Calculated properties

Formula & Symmetry & Method & Result \\
\hline
C4H16Ga2MnN4S4 & C2/c & r2SCAN+rVV10 & N 2p PDOS per atom integrated over occupied states 4.1; occupied N 2p band center relative to the valence band maximum -6.58 eV; H 1s PDOS per atom integrated over occupied states 0.6; occupied H 1s band center relative to the valence band maximum -7.22 eV; Mn 3d PDOS per atom integrated over occupied states 5.2; occupied Mn 3d band center relative to the valence band maximum -2.39 eV \\
AlGaNa₂Te₄ & I4̄ & r2SCAN+rVV10 & Te 5p PDOS per atom integrated over occupied states 4.6; occupied Te 5p band center relative to the valence band maximum -1.72 eV \\
VS4At & P-1 & r2SCAN+rVV10 & V 3d PDOS per atom integrated over occupied states 3.9; band center ε_3d − EF of occupied V states -2.22 eV; S 3p PDOS per atom integrated over occupied states 4.2; band center ε_3p − EF of occupied S states -3.82 eV; At 6p PDOS per atom integrated over occupied states 5.0; band center ε_6p − EF of occupied At states -2.11 eV \\
Ti₄C₃P & R3̄m & r²SCAN & Ti 3d PDOS per atom integrated over occupied states 2.8; C 2p PDOS per atom integrated over occupied states 3.4; band center ε_2p − EF of occupied C states -3.40 eV; P 3p PDOS per atom integrated over occupied states 3.8; band center ε_3p − EF of occupied P states -3.72 eV \\